Calculated properties

At the DFT-PBEsol level, Ag2SiSn (space group P4/mmm) shows a ρ0λ along c of 10.65 10⁻¹⁶ Ω m².
According to DFT-r2SCAN, ZrPd2P2 (space group P-3m1, No. 164) has a ρ0λ along c of 7.990 10⁻¹⁶ Ω m².
According to DFT-r2SCAN, Ta4AlGe (space group I422, No. 97) has a ρ0λ along c of 8.891 10⁻¹⁶ Ω m².
At the DFT-r2SCAN level, HfWGe2Si2 (space group P4mm, No. 99) shows a ρ0λ along c of 29.27 10⁻¹⁶ Ω m².
According to DFT-PBEsol, BaPd2Al3 (space group P6/mmm, No. 191) (at the lattice parameters of BaCu2Al3) has a ρ0λ along c of 8.604 10⁻¹⁶ Ω m².
According to DFT-r2SCAN, Al4Si (space group I4/m, No. 87) has a ρ0λ along c of 5.288 10⁻¹⁶ Ω m².
According to DFT-r2SCAN, NbPtSi (space group P4/nmm, No. 129) has a ρ0λ along c of 10.01 10⁻¹⁶ Ω m².
At the DFT-r2SCAN level, RuPdNi2Si2 (space group P4mm, No. 99) shows a ρ0λ along c of 21.35 10⁻¹⁶ Ω m².
At the DFT-r2SCAN level, Li2B (space group R-3m, No. 166) shows a ρ0λ along c of 35.81 10⁻¹⁶ Ω m².
At the DFT-r2SCAN level, Hf2Mo (space group P4/mmm, No. 123) (at the lattice parameters of Ta2Mo) shows a ρ0λ along c of 12.12 10⁻¹⁶ Ω m².
At the DFT-PBEsol level, Zr2PtPdGe2 (space group P-6m2, No. 187) shows a ρ0λ along c of 4.255 10⁻¹⁶ Ω m².
According to DFT-PBEsol, MgRh2CuB (space group P4/mmm, No. 123) has a ρ0λ along c of 47.37 10⁻¹⁶ Ω m², a Poisson's ratio (Voigt–Reuss–Hill average) of 0.305, a polycrystalline longitudinal elastic wave velocity vl of 5.976 km/s, a polycrystalline transverse sound velocity of 3.162 km/s and a Debye temperature (elastic) of 449.1 K.
At the DFT-r2SCAN level, LaZnSi (space group P4/nmm, No. 129) (at the lattice parameters of LaZnAl) shows a ρ0λ along c of 31.35 10⁻¹⁶ Ω m².
At the DFT-PBEsol level, AuCd5 (space group P-62m) (on the lattice of AuAg5) shows a ρ0λ along c of 9.084 10⁻¹⁶ Ω m².
According to DFT-PBEsol, In4SnSb (space group P4mm, No. 99) has a ρ0λ along c of 14.64 10⁻¹⁶ Ω m².
According to DFT-PBEsol, CuInSn (space group R-3m, No. 166) has a ρ0λ along c of 10.33 10⁻¹⁶ Ω m².
According to DFT-r2SCAN, HfNbMo3 (space group R3m, No. 160) (at the lattice parameters of TaNbMo3) has a ρ0λ along c of 11.09 10⁻¹⁶ Ω m².
According to DFT-PBEsol, Ti2HfRh3 (space group P4/mmm, No. 123) (at the lattice parameters of Ti2NbRh3) has a ρ0λ along c of 13.15 10⁻¹⁶ Ω m².
According to DFT-r2SCAN, Mg4RhAg (space group P4/mmm) has a ρ0λ along c of 16.98 10⁻¹⁶ Ω m².
At the DFT-r2SCAN level, Zr3NbPd2 (space group P4/mmm, No. 123) shows a ρ0λ along c of 11.53 10⁻¹⁶ Ω m².
At the DFT-r2SCAN level, Ag5In (space group P-6m2) shows a ρ0λ along c of 11.85 10⁻¹⁶ Ω m².
According to DFT-PBEsol, LaAl2SiSn (space group P3m1, No. 156) (remark: doubtful: two programs disagree under PBEsol) has a ρ0λ along c of 74.55 10⁻¹⁶ Ω m².
At the DFT-r2SCAN level, LaCd2SnGe (space group I4mm) (on the lattice of LaAg2SnGe) shows a ρ0λ along c of 8.529 10⁻¹⁶ Ω m².
At the DFT-r2SCAN level, HfZr2CN2 (space group I4mm, No. 107) shows a ρ0λ along c of 20.12 10⁻¹⁶ Ω m².
According to DFT-r2SCAN, TiNi3In2 (space group P4/mmm, No. 123) has a ρ0λ along c of 57.81 10⁻¹⁶ Ω m².
According to DFT-PBEsol, ScNiZn4 (space group P-6m2, No. 187) (at the lattice parameters of YNiZn4) has a ρ0λ along c of 10.09 10⁻¹⁶ Ω m².
According to DFT-r2SCAN, CoNiCuAl3 (space group P3m1, No. 156) has a ρ0λ along c of 14.84 10⁻¹⁶ Ω m².
According to DFT-r2SCAN, Ga2NAs (space group P3m1, No. 156) ((0001) plane strained biaxially by -1%) has a ρ0λ along c of 91.62 10⁻¹⁶ Ω m², a strain energy per atom of 2.170 meV per atom and a ⟨σ∥⟩ (tension positive) of -2.163 GPa.
According to DFT-r2SCAN, TaPd2P2 (space group P-3m1, No. 164) has a ρ0λ along c of 10.63 10⁻¹⁶ Ω m².
According to DFT-r2SCAN, SrCa2Au3 (space group P4/mmm, No. 123) has a ρ0λ along c of 12.23 10⁻¹⁶ Ω m².
According to DFT-r2SCAN, BaNbCuAs2 (space group I-4m2, No. 119) has a ρ0λ along c of 51.67 10⁻¹⁶ Ω m².
At the DFT-PBEsol level, Mg2Ni (space group I4/mcm, No. 140) shows a ρ0λ along c of 21.46 10⁻¹⁶ Ω m², a Poisson's ratio (Voigt–Reuss–Hill average) of 0.291, a polycrystalline longitudinal elastic wave velocity vl of 5.538 km/s, a polycrystalline transverse sound velocity of 3.004 km/s and a Debye temperature (elastic) of 390.3 K. When Mg2Ni (P6222) is measured, the Debye temperature is 420 K (Ni-site Debye temperature only, from gamma-ray scattering, nuclear resonant photon scattering).